With PET-MAD-S 1.6+D3(BJ) (machine-learned potential), we obtain for Ga2AlSb3 (I-4m2) an elastic stiffness coefficient c44 of 35.93 GPa.
With PBE, we obtain for PtAl2 (platinum dialuminide) (Fm-3m, #225) (in the PtIn2 lattice) an elastic stiffness coefficient c44 of 30.86 GPa.
Calculations on Ga1 In1 Te2 (P-6m2, #187) with MACE-MPA-0+D3(BJ) (machine-learned potential) yield an elastic stiffness coefficient c44 of 12.98 GPa.
With PET-MAD-S 1.6 (machine-learned potential), we obtain for Pb3 Si1 (R3m, #160) an elastic stiffness coefficient c44 of 13.31 GPa, a Poisson's ratio (Voigt–Reuss–Hill average) of 0.342, a polycrystalline longitudinal sound velocity of 2.733 km/s, a polycrystalline shear wave velocity of 1.339 km/s and a θD from elastic constants of 135.9 K.
With PET-OMat-S (machine-learned potential), we obtain for Ba2 Hg1 Mg1 O4 (P4/mmm, #123) an elastic stiffness coefficient c44 of 8.41 GPa.
With SevenNet-l3i5 (machine-learned potential), we obtain for Co7 Ru1 (P4/mmm, #123) an elastic stiffness coefficient c44 of 144.9 GPa.
Calculations on IrCuAl2 (P4/mmm) with PET-MAD-S 1.6 (machine-learned potential) yield an elastic stiffness coefficient c44 of 116.5 GPa, a Poisson's ratio (Voigt–Reuss–Hill average) of 0.271, a polycrystalline longitudinal sound velocity of 5.229 km/s, a polycrystalline shear wave velocity of 2.930 km/s and a θD from elastic constants of 410.4 K.
With PET-OMat-S (machine-learned potential), we obtain for As1 Fe1 Mn1 O6 Sr1 (R3, #146) (remark: not the ground state) an elastic stiffness coefficient c44 of 59.15 GPa.